1. O4 P1 Sc1 (P6222, #180), at the lattice parameters of AlPO4: PBEsol hole mass (harmonic mean over directions) 2.758 m_e